compound  case  functional  remark  screening function at an interatomic distance of 0.05 Å  screening function at an interatomic distance of 0.07 Å  screening function at an interatomic distance of 0.1 Å  screening function at an interatomic distance of 0.125 Å  screening function at an interatomic distance of 0.15 Å  screening function at an interatomic distance of 0.2 Å
pair of neutral H and Pd atoms in vacuum  lowest state found, V(r)/(Z_1Z_2e²/4πε_0r)  scalar-relativistic r2SCAN  not checked against measurements  0.655  0.573  0.476  0.411  0.358  0.280